Simulation summary

[r2SCAN meta-GGA] Bi₂CoTi₄ (space group I4/mcm) (remark: the magnetic order is undecided): maximum magnetic moment on an individual atom = 0.24 μB, saturation magnetisation μ_0M_s = 0.00 T, magnitude of the spin polarisation P at the Fermi energy = 0.0 %, energy gain of the FM state over the most stable alternative spin configuration = -2 meV per magnetic atom
[r2SCAN+U] F₂Mn₂O (space group I4̄2d): maximum magnetic moment on an individual atom = 4.11 μB, saturation magnetisation μ_0M_s = 0.00 T, energy gain of the FM state over the most stable alternative spin configuration = -87 meV per magnetic atom
[r2SCAN meta-GGA] Fe2MnSb (space group Fm-3m): maximum magnetic moment on an individual atom = 3.43 μB, saturation magnetisation μ_0M_s = 0.00 T, magnitude of the spin polarisation P at the Fermi energy = 0.0 %, energy gain of the FM state over the most stable alternative spin configuration = -33 meV per magnetic atom
[r2SCAN+rVV10] CrFO (space group P4₁2₁2): maximum magnetic moment on an individual atom = 2.27 μB, saturation magnetisation μ_0M_s = 0.00 T, energy gain of the FM state over the most stable alternative spin configuration = -17.6 meV per magnetic atom
[r2SCAN+U] La₃LiMn₂O₉ (space group P3̄c1): maximum magnetic moment on an individual atom = 2.51 μB, saturation magnetisation μ_0M_s = 0.00 T, energy gain of the FM state over the most stable alternative spin configuration = -16 meV per magnetic atom
[r2SCAN+U] BMnO₄Pb (space group Pnma): maximum magnetic moment on an individual atom = 3.33 μB, saturation magnetisation μ_0M_s = 0.53 T, energy gain of the FM state over the most stable alternative spin configuration = 4 meV per magnetic atom
[r2SCAN meta-GGA] Sr₂PaCmO₆ (space group P2₁/c): maximum magnetic moment on an individual atom = 6.37 μB, saturation magnetisation μ_0M_s = 0.00 T, energy gain of the FM state over the most stable alternative spin configuration = -1 meV per magnetic atom
[r2SCAN meta-GGA] B₆Ni₂₁U₂ (space group Fm3̄m) (remark: the magnetic order is undecided): maximum magnetic moment on an individual atom = 0.47 μB, saturation magnetisation μ_0M_s = 0.03 T, magnitude of the spin polarisation P at the Fermi energy = 7 %
[r2SCAN meta-GGA] Fe₃Si₂V (space group P3̄m1): maximum magnetic moment on an individual atom = 1.03 μB, saturation magnetisation μ_0M_s = 0.00 T, magnitude of the spin polarisation P at the Fermi energy = 0.0 %
[DFT (PBE)] BaBr₆Cs₂Eu (space group P2₁/c): maximum magnetic moment on an individual atom = 6.88 μB, saturation magnetisation μ_0M_s = 0.18 T, energy gain of the FM state over the most stable alternative spin configuration = 0.0 meV per magnetic atom
[r2SCAN meta-GGA] LiMn6Ga4Sn2 (space group Amm2): maximum magnetic moment on an individual atom = 3.43 μB, saturation magnetisation μ_0M_s = 0.00 T, magnitude of the spin polarisation P at the Fermi energy = 0.0 %, energy gain of the FM state over the most stable alternative spin configuration = -133 meV per magnetic atom
[r2SCAN+U] FeGaO₇Zn₄ (space group P3m1): maximum magnetic moment on an individual atom = 3.72 μB, saturation magnetisation μ_0M_s = 0.00 T, energy gain of the FM state over the most stable alternative spin configuration = -264 meV per magnetic atom
[r2SCAN meta-GGA] Ag₅GdMg₄ (space group P4/m): maximum magnetic moment on an individual atom = 7.40 μB, saturation magnetisation μ_0M_s = 0.47 T, magnitude of the spin polarisation P at the Fermi energy = 11 %, energy gain of the FM state over the most stable alternative spin configuration = 9 meV per magnetic atom
[r2SCAN meta-GGA] FeRuSiZn (space group I4̄m2): maximum magnetic moment on an individual atom = 2.51 μB, saturation magnetisation μ_0M_s = 0.00 T, magnitude of the spin polarisation P at the Fermi energy = 0.0 %, energy gain of the FM state over the most stable alternative spin configuration = -103.1 meV per magnetic atom
[r2SCAN meta-GGA] H₈MnPu (space group P4/nnc): maximum magnetic moment on an individual atom = 4.49 μB, saturation magnetisation μ_0M_s = 0.00 T, energy gain of the FM state over the most stable alternative spin configuration = -4 meV per magnetic atom
[r2SCAN+U] Ba₃Fe₂O₉Te (space group P6₃mc): maximum magnetic moment on an individual atom = 3.85 μB, saturation magnetisation μ_0M_s = 0.00 T, energy gain of the FM state over the most stable alternative spin configuration = -235 meV per magnetic atom